Computed values

Ba₃Pd₂Cu in No. 62; r²SCAN+rVV10; B_0 29 GPa
cobalt pyroarsenate in No. 14; r²SCAN+U; B_0 110 GPa
LiTbS₂ in No. 166; DFT (r2SCAN); B_0 51 GPa
CrSbF₁₀ in No. 14; r²SCAN+U; B_0 9 GPa
Ni₃Al₁₅Ge₄ in No. 229; DFT (r2SCAN); B_0 84 GPa
Zr₃Pd₄ in No. 148; r²SCAN+rVV10; B_0 162 GPa
ZrTaBe₄ in No. 216; DFT (r2SCAN); B_0 135 GPa
CrFe₁₁Si₄ in No. 99; DFT (r2SCAN); B_0 177 GPa
CdAlAsSe in R3m; DFT (r2SCAN); B_0 63 GPa
Y₂W₂O₇ in No. 8; r²SCAN+rVV10; B_0 203 GPa
Co₂TiGe in No. 225; DFT (r2SCAN); B_0 199 GPa
Pt3Cu2 in R-3m; DFT (r2SCAN); B_0 229 GPa
Sc6Cu2In in Immm; DFT (r2SCAN); B_0 72 GPa
KSbP₂S₆ in No. 4; r²SCAN+rVV10; B_0 19 GPa
Ni2PtSn4 in R-3m; r²SCAN+rVV10; B_0 122 GPa
Rb2SrV4O12 in P4/nbm; r²SCAN+U; B_0 44 GPa